With optB88-vdW//rev-vdW-DF2, we obtain for SiH3 adsorbed on Si-terminated MnP-type RhSi(011) (axes b < a < c) precovered with 4.4 CH2CHCH2 per nm² (simulation cell of 1.58 nm² in the surface plane) (remark: the same calculation in rev-vdW-DF2 missed its lab check on clean surfaces; an adsorbed state may be short-lived) a change in adsorption energy from the clean surface (positive if weaker) of 0.44 eV. With r²SCAN, we obtain for a Zn atom (neighbours O at 1.97, 1.98 and 2.01 Å; H at 1.64 Å; nearest metal Zn at 2.93 Å; 1.64 Å from the defect) at an O vacancy holding one H (charge -1; as H on metal; the missing O was bonded to 2 In and 2 Zn; nearest metals Zn at 1.8 Å, Zn at 2.0 Å, In at 2.3 Å, In at 2.7 Å and Zn at 3.4 Å) in amorphous In-Zn mixed oxide with a molar In-to-Zn ratio of 1:5 (remark: such values missed their lab check; a learned potential made the glass; it may ionize in a larger cell; metals trap two of the electrons, and in HSE06 such forms are almost never as stable as charge +1) a quadrupole coupling C_Q of ⁶⁷Zn of -8.6 MHz and a field-gradient asymmetry η of 0.34. With HSE06 on r²SCAN geometries, we obtain for an O atom (bonded to 3 In; 2.88 Å from the defect) at an O vacancy holding one H (charge +1; as H on metal; the missing O was bonded to 1 In and 3 Zn; nearest metals Zn at 2.0 Å, In at 2.2 Å, Zn at 2.3 Å, In at 3.0 Å and Zn at 3.1 Å) in amorphous In-Zn mixed oxide with a molar In-to-Zn ratio of 1:1 (remark: such values missed their lab check; a learned potential made the glass; includes a lasting rearrangement of the glass) a quadrupole coupling C_Q of ¹⁷O of 2.74 MHz. Calculations on F on O's site next to interstitial H in alpha-quartz GeO2 [P3121] (charge 0, C1 symmetry, local vibrational mode: the 2nd highest of 3, mainly a stretch of Ge-F, in a phonon gap) with r²SCAN yield a share of the mode's kinetic energy (on the defect's F) of 0.67, a share of the mode's kinetic energy (on a Ge 1.74 Å from the defect's F) of 0.18, a share of the mode's kinetic energy (on the defect's H) of 0.08 and an angle of the motion from the c axis (for the defect's F) of 57 degrees. Calculations on the reaction O-InMe2* + tBuOH → O-InMe(OtBu)* + CH4 (co-reactant's ligand exchange; following O-H* + InMe3 → O-InMe2* + CH4; the grafted In is bonded to one O and one OH of the surface) on α-cristobalite SiO2(101) at a hydroxyl coverage of 4.9 nm⁻² (one OH per silanol Si) (periodic cell with a 1.63 nm² cross section) with transition-state theory on HSE06-D3(BJ)//r²SCAN+rVV10 (remark: r2SCAN+rVV10 missed its lab check on barriers) yield a log10 of the rate constant of crossing the barrier in s⁻¹ (from the adsorbed state, 100 °C) of -3.8, a log10 of the rate constant of crossing the barrier in s⁻¹ (from the adsorbed state, 200 °C) of -0.2, a log10 of the rate constant of crossing the barrier in s⁻¹ (from the adsorbed state, 300 °C) of 2.2 and a log10 of the rate constant of crossing the barrier in s⁻¹ (from the adsorbed state, 400 °C) of 3.9. With r²SCAN+rVV10, we obtain for the reaction Mg-O + NH3 → Mg-NH2 + H-O of one molecule with one Mg-O bond in MgSiO3 (amorphous) (at one 1.97 Å bond picked for a low transition state, with the attacked Mg bonded to 4 O, and the leaving O to 1 Si and 2 Mg at angles of 91° and 141° to the bond, at the transition state) (remark: a learned potential made the glass; other bonds change too; the attacked bond doesn't fully break) a Bader charge of the attacked Mg of 1.68 e, a Bader charge of the leaving O of -1.43 e, a Bader charge of the molecule's N of -1.59 e and a Bader charge of the transferred H of 0.57 e. Calculations on an N atom (bonded to C and Ta) of intact adsorbed Ta(NtBu)(NEt2)3 on bare Si(100) p(2×2) surface with tilted dimers (adsorption density 0.42 nm⁻²) with PBEsol ΔSCF on r²SCAN+rVV10 geometries (remark: not checked against measurements; at best metastable, as a reacted form is lower) yield a core-level N 1s binding-energy shift (relative to N bonded to C and Ta in gaseous Ta(NtBu)(NEt2)3) of 0.70 eV. With r²SCAN ΔSCF on r²SCAN+rVV10 geometries, we obtain for an O atom (bonded to C and Hf, and to Mo of the surface) of intact adsorbed Hf(MeCp)2Me(OMe) on clean Mo(110) surface (adsorption density 0.65 nm⁻²) (remark: not checked against measurements; partly dissociated, with a bond stretched by over 18%; at best metastable, as a reacted form is lower) a core-level O 1s binding-energy shift (relative to O bonded to C and Hf in gaseous Hf(MeCp)2Me(OMe), after adding the adsorbate-free surface's work function) of 0.33 eV, an initial-state part of the O 1s shift (relative to O bonded to C and Hf in gaseous Hf(MeCp)2Me(OMe), after adding the adsorbate-free surface's work function) of 2.57 eV and a final-state (screening) part of the O 1s shift (relative to O bonded to C and Hf in gaseous Hf(MeCp)2Me(OMe), after adding the adsorbate-free surface's work function) of -2.24 eV.